{"formula": "Lu-Co-Ni-Al compound Lu6Co6Ni16Al", "sg": "#225", "case": "pair: Co Ni", "xc": "a learned potential, in random cells that it relaxed and DFT didn't", "ordering energy by a learned potential, in cells that it relaxed and DFT didn't [meV per atom]": 2}
{"formula": "Pd-Ga-Sn compound Pd2GaSn", "sg": "#11", "case": "pair: Ga Sn", "xc": "a learned potential, in random cells that it relaxed and DFT didn't", "ordering energy by a learned potential, in cells that it relaxed and DFT didn't [meV per atom]": 3}